- barium acetylide in C2/m, same cell size and shape as CaC2: DD-r2SCANH (remark: doubtful: a control may not isolate what it is meant to, or may not be quite as described) computed minimum direct band gap 2.787 eV
- SrZn2TeO6 in R-3: G0W0+BSE EB of the lowest-lying direct exciton 0.795 eV, refractive index at 589 nm including excitonic effects 1.812
- silver indium gallium oxide (Ag3InGa2O6) in C2/m: DFT-PBEsol atomic volume 13 Å³ per atom
- intermetallic CaSc2Ni3 in P4/mmm: optB88-vdW (remark: doubtful: it includes the strain energy of another functional's geometry) formation energy per atom -0.5 eV atom⁻¹
- lead(II) telluride in P63/mmc, uniaxial [11-20] strain of +0.8%: SevenNet-l3i5 (machine-learned potential) lowest ω_opt(Γ) (< 0 if imaginary) 20.96 cm-1
- Ta4Au in I4/m: DFT-PBEsol atomic volume 18 Å³ per atom
- sodium thallium indium fluoride (Na2TlInF6) in R3, sheared by +1.5% between the [0001] and [11-20] axes: r2SCAN+D4 computed band gap 4.4 eV
- intermetallic CaAg3Ga2 in Cmmm, +2% equibiaxial strain in (001), other strain components zero: DFT-HSE06 computed band gap 0.0 eV
- matlockite-type gadolinium oxychloride: DFT-r2SCAN (remark: without LO-TO splitting) ω_max(Γ) 566 cm-1
- GeSi7 in P-4m2, -3% uniaxial strain along [001]: PET-OMAD-S (machine-learned potential) atomic volume 20 Å³ per atom
- Ti3Ni3GeSi2 in P-62m: OFR2 density of states within about 0.2 eV of the Fermi energy 0.584 states/eV per atom
- CaAl2As2 in R-3m: DFT-PBEsol lowest ω_opt(Γ) (< 0 if imaginary) 88.04 cm-1
- potassium strontium rhodium fluoride (KSrRhF6) in P312: HISS atomic volume 17 Å³ per atom
- stannite-type Cu2CdSiTe4, ε_biax = +1% in the (110) plane: SevenNet-l3i5+D3(BJ) (machine-learned potential) lowest ω_opt(Γ) (< 0 if imaginary) 41.05 cm-1
- intermetallic Ir2Hg5 in C2/m, same cell size and shape as Ir2Ag5: PET-OMAD-S (machine-learned potential) (remark: without LO-TO splitting) ω_max(Γ) 171 cm-1
- half-Heusler TiPtGe in F-43m: GW (G0W0 from PBE) computed band gap 1.3 eV
- Sr2MnZnO2Te2 in Cm: LDA+U largest atomic spin magnetic moment 4.419 μ_B
- rubidium tin magnesium telluride (Rb2SnMg2Te4) in C2/m: PET-OMat-S (machine-learned potential) lowest ω_opt(Γ) (< 0 if imaginary) 30.65 cm-1
- barium magnesium oxide (BaMgO2) in P4/nmm: MS2 atomic volume 15 Å³ per atom
- matlockite-type barium hydride chloride: DFT-r2SCAN unit cell dimension a 4.401 Å, unit-cell parameter c 7.234 Å, ρ_calc 4.120 g/cm3, average nearest-neighbour interatomic distance 2.852 Å, avg. distance from Cl to its 14 NNs 3.496 Å [measured: a = 4.408, c = 7.202 Å (PbFCl type), density 4.08 g/cm³ (PbClF type, 298 K)]
- Nb3HfCN3 in P4mm: MS1 computed band gap 0.0 eV
- ordered Ga0.75Al0.25P0.25As0.75 in Pmm2, ε_biax = +3% in the (001) plane: DFT-r2SCAN (remark: without LO-TO splitting) ω_max(Γ) 398 cm-1
- beryllium zinc cadmium sulfide (BeZnCd2S4) in P-42m: PBEsol+D3(BJ) (remark: doubtful: the cell and its end members may not have kept one structure) ΔE_mix vs. P-43m BeCd3S4 and P-43m BeZn3S4 13.12 meV per atom
- ordered Zr1.5Ti0.5PSe2 in Pm: rev-vdW-DF2 atomic volume 22 Å³ per atom